monoclinic HfO2 [P2_1/c], Co_{Hf}, total spin moment of 5 μB in the 0 charge state and 4 μB in the -1 charge state; DFT-HSE06 (remark: the same atoms are lower as another defect; such energies were too low in their lab check); vertical luminescence energy for conduction-band electron capture, initial defect charge 0: 3.60 eV
clean (111) surface of copper, Cl atom (bonded to P; one of 3 alike) of intact adsorbed PCl3, at a coverage of 1.14/nm²; r2SCAN ΔSCF on r2SCAN+rVV10 geometries (remark: its lab check passed, but had no case like this; at best metastable, as a reacted form is lower); binding energy of the Cl 2p3/2 photoemission line (zero at the Fermi level, calibrated using one measured line): 199.31 eV
ring fragment cyclo[C(CH2CH3)CH2CH2CH2CH] adsorbed on the Si-terminated NiSi2(111) facet; r2SCAN+rVV10//rev-vdW-DF2 (remark: the same calculation in rev-vdW-DF2 missed its lab check on binding energies); ΔG of adsorption at 200 °C and a pressure of 10 Pa, harmonic adsorbate model: 0.22 eV; ΔG of adsorption at 300 °C and a pressure of 10 Pa, harmonic adsorbate model: 0.51 eV; ΔG of adsorption at 400 °C and a pressure of 10 Pa, harmonic adsorbate model: 0.81 eV
Mo(110) with half a monolayer of O adsorbed at three-fold hollows in a (2×1) pattern, C atom (bonded to H, 2 C and Co; one of 5 alike) of intact adsorbed CoCp(CO)2, at a coverage of 0.89/nm²; r2SCAN ΔSCF on r2SCAN+rVV10 geometries (remark: its lab check passed, but had no case like this); binding energy of the C 1s photoemission line (zero at the Fermi level, calibrated using one measured line): 284.35 eV
Ti [P6_3/mmc], O–vacancy complex, O coordinated by 5 Ti, vacancy formation energy included, O referenced to gas-phase O2; PBEsol on rescaled r2SCAN geometries (remark: not checked against measurements; a site further from the vacancy may bind it more); solution energy E_sol excluding zero-point energy: -3.58 eV; E_sol incl. r2SCAN ZPE: -3.55 eV
gaseous SnMe3(OAc), name: (acetato)trimethyltin; B2GP-PLYP-D3(BJ)//ωB97X-D3(BJ) (remark: not checked against measurements; the ion is at best metastable); adiabatic electron affinity (AEA) for forming the rearranged anion: -0.09 eV; vertical electron detachment energy of the rearranged anion: 1.83 eV
amorphous InGaZnO4 of low density (5.53 g/cm³), Ga atom (bonded to 4 O; 3.44 Å from the defect) at an O vacancy holding two H (charge 0; as two H on metals; the missing O was bonded to 2 In and 2 Zn; nearest metals In at 2.0 Å, Zn at 2.2 Å, In at 2.3 Å, Zn at 2.5 Å and Zn at 3.5 Å); DFT-r2SCAN (remark: not checked against measurements; a learned potential made the glass; with the core hole its sign may differ); initial-state contribution to the Ga 1s binding energy shift from the average over Ga atoms in the defect-free film: -0.28 eV; initial-state ΔBE(Ga 1s) vs. the same atom without the defect: -0.02 eV
Si-I, Al_{Si}–V_{Si}, charge -2, spin 1/2, about C2h symmetry, nucleus: Si with 4 Si at 2.35 to 2.36 Å, 3.97 Å from the atom with the most spin, mean of 4 alike; r2SCAN on HSE06 geometries; local spin population from Voronoi analysis: 0.015 electrons